Computed values

formula & space group & lab value & functional & result \\
\hline
NaNO3 & P-1 & NaNO3 (R-3c): cohesive energy = 1795.4 kJ/mol, or 3.7216 eV per atom (298 K); NaNO3 (soda niter, R-3c): density = 2.27 g/cm³ & r²SCAN & density 2.22 g/cm3; E_coh 3.85 eV per atom \\
Li2WCl6 & P-1 & - & r²SCAN+U & density 3.19 g/cm3; E_hull (compound itself excluded from the hull) 88 meV per atom \\
NaAlSiS4 & I-4 & - & GGA-PBE & density 2.09 g/cm3; E_coh 4.03 eV per atom \\
RbP3O8 & P1 & - & r²SCAN & density 2.35 g/cm3; E_hull (compound itself excluded from the hull) 16 meV per atom; E_coh 5.04 eV per atom \\
LiTiPtIn & F-43m & - & r²SCAN & density 9.56 g/cm3; E_hull (compound itself excluded from the hull) -63 meV per atom; E_coh 4.34 eV per atom \\
Sr(N3)2 & I422 & Sr(N3)2 (Fddd): density = 2.73 g/cm³ & r²SCAN+rVV10 & density 2.80 g/cm3; E_hull (compound itself excluded from the hull) 58 meV per atom; E_coh 4.65 eV per atom \\
beta-Na3SbS4 & - & - & r²SCAN+rVV10 & density 2.94 g/cm3; E_hull (compound itself excluded from the hull) -15 meV per atom; E_coh 3.25 eV per atom \\
Mn2Sb6Se11 & P-3m1 & - & r²SCAN+rVV10 & density 5.54 g/cm3; E_hull (compound itself excluded from the hull) 37 meV per atom; E_coh 3.20 eV per atom \\
Sc6Fe14Co8Al & Fm-3m & - & r²SCAN & density 6.43 g/cm3; E_hull (compound itself excluded from the hull) 64 meV per atom; E_coh 4.71 eV per atom; D(E_F) 0.51 per eV per atom \\
Rb2AgO2 & Immm & - & r²SCAN & density 5.42 g/cm3; E_hull (compound itself excluded from the hull) 89 meV per atom; E_coh 2.88 eV per atom \\
P2Te2O9 & Cc & - & r²SCAN & density 4.48 g/cm3; E_hull (compound itself excluded from the hull) -23 meV per atom; E_coh 4.58 eV per atom \\
HgSe & I4/m & HgSe (F-43m): density = 8.25 g/cm³ (300 K), cohesive energy = 80 kcal/mol, or 1.73 eV per atom & r²SCAN & density 7.00 g/cm3; E_hull (compound itself excluded from the hull) 64 meV per atom; E_coh 1.69 eV per atom \\